r²SCAN+rVV10 run on OH-covered a-InGaZnO4 with 6.9 OH sites per nm², reaction O-H* + HfCp(NMe2)3 → O-Hf(C5H5)(NMe2)2* + HNMe2 (first ligand exchange), 1.16 nm² cell (remark: one patch of a glass that a learned potential made) finished: calculated thin-slab band gap including surface states before the reaction = 1.87 eV, calculated energy gap of the thin slab including surface states at the reaction's saddle point = 0.72 eV